First-principles data

With r2SCAN meta-GGA, we obtain for CsCaZrF7 (Cmcm) a ⟨V_Bader⟩(Cs) of 34.9 Å3, a ⟨V_Bader⟩(Ca) of 11.5 Å3, a ⟨V_Bader⟩(Zr) of 9.5 Å3 and a ⟨V_Bader⟩(F) of 15.9 Å3.
With r2SCAN meta-GGA, we obtain for Rh₄IrCu (C2/m, No. 12) a spin contribution to the total magnetic moment with SOC of 1.37 μB per formula unit.
With r2SCAN meta-GGA, we obtain for RhIr₂Pd (R-3m, No. 166) an incompressibility of 301 GPa.
Calculations on Sr₆PtAg₅ (Cmmm, No. 65) with r2SCAN meta-GGA yield a volume per atom of 28.5 Å³/atom.
Calculations on HoBi₂O₄Cl (P4/mmm, No. 123) with HSE06 hybrid DFT (remark: 4f levels left out) yield a theoretical electronic band gap of 2.43 eV.
Calculations on Ca₆AsP₂I₃ (C2/m, No. 12) with r²SCAN+rVV10 yield an electron effective mass m* of 0.46 mₑ.
With r²SCAN+rVV10 shifted to the HSE06 gap, we obtain for K3Ho2ScTe6 (C2/m) a refractive index along c* at a wavelength of 589 nm of 2.57, a nb(589 nm) of 2.91 and a refractive index na at 589 nm of 2.91.
Calculations on Mo6Ni6C (Fd-3m) with r2SCAN meta-GGA yield a real relative permittivity (n² − k²) at 633 nm of -12 and an imaginary part of the dielectric constant at a wavelength of 633 nm of 32.
Calculations on ThCo (Cmcm, No. 63) with r2SCAN meta-GGA yield a ⟨V_Bader⟩(Th) of 23.1 Å3 and a ⟨V_Bader⟩(Co) of 17.7 Å3.
With r2SCAN meta-GGA, we obtain for TiPtAuAl (F-43m) an imaginary part of the dielectric constant due to interband transitions at 0.5 eV of 31, an imaginary part of the dielectric constant due to interband transitions at 0.75 eV of 46, an imaginary part of the dielectric constant due to interband transitions at 1 eV of 39, an imaginary part of the dielectric constant due to interband transitions at 1.25 eV of 20, an imaginary part of the dielectric constant due to interband transitions at 1.5 eV of 17 and an imaginary part of the dielectric constant due to interband transitions at 2 eV of 12.
With r2SCAN meta-GGA, we obtain for CaIr₄As₁₂ (Im-3, No. 204) a theoretical electronic band gap Eg with SOC included of 0.00 eV.
Calculations on C₁₃H₁₇BO₃ (P-1, No. 2) with r²SCAN+rVV10 shifted to the HSE06 gap yield an energy at which direct absorption first reaches 1 per micrometre of 4.23 eV, a theoretical absorption edge offset above Eg of 0.02 eV, an energy at which direct absorption first reaches 10 per micrometre of 4.83 eV, a direct absorption coefficient at 589 nm of 0.00 per μm and a maximum theoretical PV efficiency for a 0.5-micrometer-thick absorber (direct absorption only) of 0.0 %.